Simulation summary

Te-doped InSb (F-43m, 2.3×10²⁰ cm⁻³, 1.56% of Sb sites substituted), periodic array of neutral dopants, at the undoped r2SCAN+rVV10 lattice, no spin-orbit coupling
functional: LAK on r2SCAN geometries
remark: the same calculation in HSE06 missed its lab check
increase in the optical gap ΔEg,opt (undoped host, rigid bands, equal electron density): 0.809 eV
optical mass for the same number of electrons added to the frozen bands of the undoped host: 0.165 m_0
bare plasma energy for the same number of electrons in the rigid bands of the undoped host: 1.37 eV